Simulation summary

crystal & system & functional & remark & activation barrier (from the adsorbed state) [eV] & transition-state energy (relative to the separated reactants) [eV] & reverse barrier (from the adsorbed products) [eV] & overall barrier (largest rise from any state to a later one, desorption included) [eV] \\
\hline
Cl-terminated α-cristobalite SiO₂(101) (4.9 Cl nm⁻²) & etch step (*O)SiCl3 + HF(g) → *OH + SiCl3F(g) (HF breaking the last Si-O back bond; once the site has reacted with 2 HCl), 1.63 nm² supercell & rev-vdW-DF2//r2SCAN+rVV10 & r2SCAN+rVV10 missed its lab check on barriers & 0.84 & 0.58 & 0.96 & 0.84 \\